Crystal  Space group  System  Method  Surface energy σ [J m-2]
AgCuTeO  P4/nmm  (100) surface, 5.6 Å film  SG4  0.45